DFT results

When an isolated Zn⁰–As⁰ atom pair (lowest-lying state found, measured from the free-atom dissociation limit) is calculated with scalar-relativistic r²SCAN (remark: not checked against measurements), the interaction energy at a separation of 0.25 Å is 10094.7 eV, the interaction energy at a separation of 0.3 Å is 6662.7 eV, the interaction energy at a separation of 0.35 Å is 4401.8 eV, the interaction energy at a separation of 0.4 Å is 3005.6 eV, the interaction energy at a separation of 0.45 Å is 2139.0 eV and the interaction energy at a separation of 0.5 Å is 1564.8 eV.